DFT results

compound; symmetry; system; theory; remark; result
amorphous ternary oxide containing gallium and zinc in a mole ratio of 2 to 1; -; "Ga atom (neighbours O at 1.86, 1.90 and 1.90 Å; H at 1.55 Å; nearest metal Ga at 2.77 Å; 1.55 Å from the defect) at interstitial H (charge -1; as H on metal; nearest metals Ga at 1.5 Å, Zn at 2.4 Å, Ga at 2.5 Å, Ga at 2.9 Å and Ga at 3.3 Å)"; LAK on r2SCAN geometries; "such values missed their lab check; a learned potential made the glass; usually not the lowest form at this charge"; "quadrupole coupling C_Q of ⁷¹Ga -26.8 MHz; field-gradient asymmetry η 0.41"
monoclinic HfO₂; P2₁/c, #14; complex of a lithium interstitial defect and hafnium-site tin, charge -1; r2SCAN; such values missed their lab check; "initial-state O 1s binding-energy shift from the perfect crystal (one atom 3.0 Å from the defect's centre) -0.25 eV; initial-state O 1s binding-energy shift from the perfect crystal (one atom 3.1 Å from the defect's centre) -0.02 eV; initial-state O 1s binding-energy shift from the perfect crystal (one atom 3.3 Å from the defect's centre) -0.21 eV; initial-state O 1s binding-energy shift from the perfect crystal (one atom 3.4 Å from the defect's centre) -0.41 eV; initial-state O 1s binding-energy shift from the perfect crystal (one atom 5.7 Å from the defect's centre) -0.37 eV"